r2SCAN+rVV10 predicts that Sc2InTe4 in No. 63 has a spectral reflectance R(λ) at 450 nm of 45 %, a spectral reflectance R(λ) at 550 nm of 44 %, a spectral reflectance R(λ) at 633 nm of 41 % and a spectral reflectance R(λ) at 650 nm of 41 %.

r2SCAN gives rock-salt TbSe in No. 225 a spectral reflectance R(λ) at 450 nm of 20 %, a spectral reflectance R(λ) at 550 nm of 65 %, a spectral reflectance R(λ) at 633 nm of 80 % and a spectral reflectance R(λ) at 650 nm of 82 %.

r2SCAN predicts that LaYPtCu in Amm2 has a spectral reflectance R(λ) at 450 nm of 42 %, a spectral reflectance R(λ) at 550 nm of 44 %, a spectral reflectance R(λ) at 633 nm of 50 % and a spectral reflectance R(λ) at 650 nm of 52 %.

r2SCAN predicts that Sr2PtSi3 in No. 191 has a spectral reflectance R(λ) at 450 nm of 36 %, a spectral reflectance R(λ) at 550 nm of 37 %, a spectral reflectance R(λ) at 633 nm of 33 % and a spectral reflectance R(λ) at 650 nm of 33 %.

r2SCAN predicts that Y2Ni2Zn15 in No. 166 has a spectral reflectance R(λ) at 450 nm of 57 %, a spectral reflectance R(λ) at 550 nm of 55 %, a spectral reflectance R(λ) at 633 nm of 62 % and a spectral reflectance R(λ) at 650 nm of 62 %.

r2SCAN predicts that Pd6AuBi in No. 123 has a spectral reflectance R(λ) at 450 nm of 60 %, a spectral reflectance R(λ) at 550 nm of 61 %, a spectral reflectance R(λ) at 633 nm of 64 % and a spectral reflectance R(λ) at 650 nm of 65 %.

r2SCAN gives BaIr2GaB in No. 107 a spectral reflectance R(λ) at 450 nm of 37 %, a spectral reflectance R(λ) at 550 nm of 39 %, a spectral reflectance R(λ) at 633 nm of 41 % and a spectral reflectance R(λ) at 650 nm of 41 %.

r2SCAN predicts that SrPdCu2 in No. 59 has a spectral reflectance R(λ) at 450 nm of 50 %, a spectral reflectance R(λ) at 550 nm of 50 %, a spectral reflectance R(λ) at 633 nm of 54 % and a spectral reflectance R(λ) at 650 nm of 55 %.